DFT results

We ran r2SCAN+rVV10 on AuK4Br3 (No. 65) and found that its elastic constant (C11) is 28.1 GPa, its elastic constant (C12) is 3.9 GPa, its elastic constant (C13) is 19.1 GPa, its elastic constant (C22) is 43.1 GPa, its elastic constant (C23) is 3.7 GPa and its elastic constant (C33) is 27.5 GPa. We ran r2SCAN+rVV10 on La4N2TeSe2 (C2/m) and found that its elastic constant (C46) is -1.7 GPa. When Mn4WTa3 (No. 47) is calculated with r2SCAN meta-GGA, the elastic constant (C11) is 509 GPa, the elastic constant (C12) is 146 GPa, the elastic constant (C13) is 148 GPa, the elastic constant (C22) is 440 GPa, the elastic constant (C23) is 219 GPa and the elastic constant (C33) is 439 GPa. We ran r2SCAN meta-GGA on Ir4FeY2Si3 (No. 115) and found that its elastic constant (C11) is 263 GPa, its elastic constant (C12) is 159 GPa, its elastic constant (C13) is 148 GPa, its elastic constant (C33) is 269 GPa, its elastic constant (C44) is 71.2 GPa and its elastic constant (C66) is 95.0 GPa. When Au2AgIn (Pmmn) is calculated with r2SCAN meta-GGA, the elastic constant (C11) is 160 GPa, the elastic constant (C12) is 103 GPa, the elastic constant (C13) is 95.2 GPa, the elastic constant (C22) is 111 GPa, the elastic constant (C23) is 109 GPa and the elastic constant (C33) is 145 GPa. When NbCuK2S4 (No. 70) is calculated with r2SCAN+rVV10, the elastic constant (C11) is 93.5 GPa, the elastic constant (C12) is 14.4 GPa, the elastic constant (C13) is 13.8 GPa, the elastic constant (C22) is 34.9 GPa, the elastic constant (C23) is 10.9 GPa and the elastic constant (C33) is 37.9 GPa. We ran r2SCAN meta-GGA on Al4Ag4Ca3 (No. 217) and found that its elastic constant (C11) is 99.5 GPa, its elastic constant (C12) is 42.4 GPa and its elastic constant (C44) is 12.2 GPa. When La2GeSe (No. 123) is calculated with r2SCAN+rVV10, the elastic constant (C11) is 108 GPa, the elastic constant (C12) is 66.6 GPa, the elastic constant (C13) is 20.8 GPa, the elastic constant (C33) is 169 GPa, the elastic constant (C44) is 28.2 GPa and the elastic constant (C66) is 64.6 GPa.